Simulation summary

At the r²SCAN with HSE06 band edges level, a Mg-on-La substitution in orthorhombic La₂TiO₅ (Wyckoff position 4c at (0.1, 0.25, 0.22)) (remark: further charges may be stable) shows a trap level Et − Ev (2+/0) of 0.78 eV, a trap depth Ec − Et (2+/0) of 4.35 eV, a trap level Et − Ev (0/-) of 1.16 eV and a trap depth Ec − Et (0/-) of 3.96 eV.
At the hybrid DFT (HSE06) level, a vacancy on the Ba sublattice in rhombohedral barium carbodiimide (remark: further charges may be stable; By its imaginary polar vibration the perfect crystal would distort at 0 K, and these numbers are for the undistorted form) shows a trap level Et − Ev (-/2-) of 0.85 eV and a trap depth Ec − Et (-/2-) of 2.44 eV.
At the hybrid DFT (HSE06) level, a C-on-N substitution in orthorhombic ordered In₀.₅Al₀.₅N (Pmc2₁, #26) (Wyckoff position 2a (0, 0.19, 0.59)) (remark: further charges may be stable) shows a trap level Et − Ev (0/-) of 1.06 eV and a trap depth Ec − Et (0/-) of 1.45 eV.
At the r²SCAN with HSE06 band edges level, an Al-on-Si substitution in orthorhombic bismuth metasilicate (Cmc2₁, #36) (remark: further charges may be stable) shows a trap level Et − Ev (0/-) of 0.63 eV and a trap depth Ec − Et (0/-) of 3.39 eV.
According to hybrid DFT (HSE06), a vacancy on the Se sublattice in rhombohedral ordered MgTe₀.₂₅Se₀.₇₅ (R3m, #160) (Wyckoff position 3a (0, 0, 0.55)) (remark: further charges may be stable) has a trap level Et − Ev (2+/0) of 1.18 eV and a trap depth Ec − Et (2+/0) of 1.27 eV.
At the r²SCAN+rVV10 with HSE06 band edges level, a vacancy on the Se sublattice in monoclinic ordered Mg₀.₅Hg₀.₅Se (Cm, #8) (Wyckoff position 2a (0.31, 0, 0.44)) (remark: further charges may be stable) shows a trap level Et − Ev (2+/0) of 0.84 eV and a trap depth Ec − Et (2+/0) of 0.66 eV.
At the hybrid DFT (HSE06) level, a native Bi interstitial in α-bismuth orthotantalate shows a trap level Et − Ev (5+/4+) of 0.67 eV, a trap depth Ec − Et (5+/4+) of 3.79 eV, a trap level Et − Ev (4+/3+) of 0.74 eV, a trap depth Ec − Et (4+/3+) of 3.71 eV, a trap level Et − Ev (3+/+) of 3.02 eV and a trap depth Ec − Et (3+/+) of 1.43 eV.
According to hybrid DFT (HSE06), an As-on-Si substitution in hexagonal moly disilicide has a trap level Et − Ev (+/0) of 0.54 eV and a trap depth Ec − Et (+/0) of 0.00 eV.